First-principles data

compound & symmetry & system & theory & remark & result \\
\hline
ZnO & P63mc & wurtzite phase, (0001) biaxial tension, equal in-plane strains, zero stress normal to the plane & r²SCAN & - & stiffness of the softest long-wavelength acoustic wave (at 5.5% biaxial strain) 18.3 GPa \\
InAs & F-43m & uniaxial tension along [111] superimposed on a constant hydrostatic pressure of 4 GPa, other stress components relaxed, stress and strain relative to the hydrostatic state & r²SCAN & - & stiffness of the softest long-wavelength acoustic wave (at 17.5% tensile strain) 7.9 GPa \\
CdTe & F-43m & [111] compression with full transverse and shear relaxation & r²SCAN & past the first instability in r2SCAN & stiffness of the softest long-wavelength acoustic wave (at 26% compressive strain) -1.6 GPa \\
PtAl2 & Fm-3m & fluorite lattice, stretched by the same strain in all directions in the (110) plane, thickness free to change & r²SCAN & past the first instability in r2SCAN & stiffness of the softest long-wavelength acoustic wave (at 4% biaxial strain) 6.6 GPa; stiffness of the softest long-wavelength acoustic wave (at 4.5% biaxial strain) -2.0 GPa \\
Ru & Fm-3m & strained along the (111) plane normal, no lateral cell relaxation & r²SCAN & run without spin, though a magnetic state lies lower at the highest stress; past the first instability in r2SCAN & stiffness of the softest long-wavelength acoustic wave (at 6% tensile strain) 89.5 GPa; stiffness of the softest long-wavelength acoustic wave (at 9% tensile strain) 68.7 GPa; stiffness of the softest long-wavelength acoustic wave (at 15% tensile strain) 45.6 GPa \\
Ti5Si3 & P63/mcm & Mn5Si3-type crystal, [0001] tensile test, cell otherwise free to relax & r²SCAN & run without spin, though a magnetic state lies lower at the highest stress & stiffness of the softest long-wavelength acoustic wave (at 5% tensile strain) 75.9 GPa; stiffness of the softest long-wavelength acoustic wave (at 7.5% tensile strain) 55.6 GPa \\
VAl3 & I4/mmm & D022 structure, in shear on (001) along [110], other stresses relaxed & r²SCAN & run without spin, though a magnetic state lies lower at the highest stress; past the first instability in r2SCAN & stiffness of the softest long-wavelength acoustic wave (at 21% shear strain) 16.3 GPa \\
WC & P-6m2 & WC prototype, isotropic in-plane tensile strain in (11-20), out-of-plane dimension relaxed & r²SCAN & - & stiffness of the softest long-wavelength acoustic wave (at 8% biaxial strain) 134.2 GPa; stiffness of the softest long-wavelength acoustic wave (at 10% biaxial strain) 50.1 GPa \\